DFT results

crystal	space group	theory	electronic density of states near the Fermi level (within about 0.4 eV) [states/eV per atom]
IrNi3Si4	Cc	GGA-PBEsol	0.264